First-principles data

HSE06 ΔSCF on r²SCAN geometries gives the v_As–Si_As complex in gallium(III) arsenide (charge 0, atom: As with 4 Ga at 2.40 to 2.48 Å, 4.1 Å from the defect) (remark: such values missed their lab check; one k-point can split like atoms by about 0.3 eV) a core-level As 3d binding-energy shift (relative to the perfect crystal) of 0.20 eV.